DFT results

1. Pb4IF7 [No. 63]: r2SCAN elastic stiffness constant C11 64.5 GPa, elastic stiffness constant C12 29.2 GPa, elastic stiffness constant C13 40.3 GPa, elastic stiffness constant C22 51.3 GPa, elastic stiffness constant C23 32.5 GPa, elastic stiffness constant C33 75.6 GPa
2. Fr2Te2Se3 [C2/m]: HSE06 calculated Eg 0.00 eV
3. Ca2PtB10 [No. 55]: r2SCAN σ_abs/V for a small spherical nanoparticle in water at λ = 400–700 nm 11 μm²/μm³, σ_abs/V for a small spherical nanoparticle in water at λ = 700–1350 nm 1.7 μm²/μm³
4. Hf3CoIn [No. 11]: r2SCAN unscreened intraband plasma energy 3.00 eV, minimum unscreened plasma energy over polarizations 1.79 eV, first (lowest) plasmon energy 15.73 eV, solar absorptance of an opaque sample 44 %, light transmittance τv of a 10 nm layer 22 %, width of the energy range where the principal components of Re ε differ in sign 0.00 eV
5. Cr(NH3)F3 [Aem2]: r²SCAN+U+rVV10 shifted to the HSE06 gap RI (long-wavelength limit) 1.56, ε∞ 2.44, n(589 nm) 1.58, double refraction at long wavelengths 0.049, Δn(589 nm) 0.053, Abbe number (νd) 60
6. CaPbSn2Cl8 [P-1]: r²SCAN+rVV10 zz component of the Sn electric-field-gradient tensor in its principal axis system -7.44 ×10²¹ V/m², Sn quadrupolar asymmetry parameter ηQ 0.39
7. Ca2Ir3Si5 [No. 15]: r2SCAN elastic stiffness constant C11 283 GPa, elastic stiffness constant C12 107 GPa, elastic stiffness constant C13 95.2 GPa, elastic stiffness constant C22 257 GPa, elastic stiffness constant C23 110 GPa, elastic stiffness constant C33 219 GPa
8. ThSc2 [R-3m]: r2SCAN plasma frequency ωp 4.32 eV, square root of the mean-square Fermi velocity 3.72 ×10⁵ m/s, resistivity–mean free path product (ρλ) 10.6 ×10⁻¹⁶ Ω m², lowest free-carrier plasma energy 3.47 eV, max. plasma freq. 4.69 eV, product of resistivity and electron mean free path along the most favourable axis 9.33 ×10⁻¹⁶ Ω m²
9. Y5NiAg4 [P4/mmm]: r2SCAN σ_abs/V for a small spherical nanoparticle in water at λ = 400–700 nm 32 μm²/μm³, σ_abs/V for a small spherical nanoparticle in water at λ = 700–1350 nm 8.0 μm²/μm³
10. Y3GaC3 [No. 51]: HSE06 calculated Eg 0.00 eV
11. Ba3Zn2Sn2 [C2/m]: r2SCAN R at λ = 450 nm 40 %, R at λ = 550 nm 46 %, R at λ = 633 nm 43 %, R at λ = 650 nm 43 %
12. Zr3Pd2 [No. 127]: r2SCAN ε2^inter(0.5 eV) 89, ε2^inter(0.75 eV) 59, ε2^inter(1 eV) 60, ε2^inter(1.25 eV) 40, ε2^inter(1.5 eV) 31, ε2^inter(2 eV) 21
13. MgAu2 [No. 12]: r2SCAN resistivity–mean free path product along the worst axis 11.5 ×10⁻¹⁶ Ω m²
14. TiRu5Ga4 [No. 123]: r2SCAN shear modulus of elasticity 107 GPa, Young's modulus 277 GPa, Poisson's ratio σ 0.30, crystal density 10.1 g/cc, K 226 GPa, elastic anisotropy index Aᵁ 0.04
15. ScCrB4 [No. 55]: r2SCAN magnitude of CQ(Cr) 6.54 MHz, Cr NQR frequency ν_NQR (highest line) 3.50 MHz
16. Ti6TaCo5 [No. 71]: r2SCAN Ti 3d PDOS per atom integrated over occupied states 2.9, EF-referenced center of mass of the occupied Ti 3d partial DOS -1.98 eV, Ta 5d PDOS per atom integrated over occupied states 4.5, EF-referenced center of mass of the occupied Ta 5d partial DOS -1.56 eV, Co 3d PDOS per atom integrated over occupied states 7.8, EF-referenced center of mass of the occupied Co 3d partial DOS -2.39 eV